DFT (r2SCAN) run on BaIr2Cu (R3m), under biaxial strain of -2.4% in the (0001) plane finished: lowest zone-centre optic mode frequency (negative when imaginary) = 55.04 cm-1
DFT (r2SCAN) run on ZrMo2SiC4 (P3m1) finished: lowest zone-centre optic mode frequency (negative when imaginary) = 85.01 cm-1
CHGNet 0.3.0 (machine-learned potential) run on Fe2Al3Ga (C2), -0.5% biaxial strain in the (001) plane finished: lowest zone-centre optic mode frequency (negative when imaginary) = 39.43 cm-1
DFT-PBEsol run on SnGe6Si (R3m) finished: lowest zone-centre optic mode frequency (negative when imaginary) = 46.43 cm-1
SevenNet-0 (machine-learned potential) run on CdZn4S4Se (I-4m2) finished: lowest zone-centre optic mode frequency (negative when imaginary) = 52.66 cm-1
DFT-PBEsol run on YPdAgGe2 (I-4m2) finished: lowest zone-centre optic mode frequency (negative when imaginary) = 86.51 cm-1
DFT-PBEsol run on Al4PAs2Sb (P-4m2) finished: lowest zone-centre optic mode frequency (negative when imaginary) = 62.60 cm-1
hybrid DFT (HSE06) run on Li4SrSb2 (R-3m) finished: lowest zone-centre optic mode frequency (negative when imaginary) = 65.47 cm-1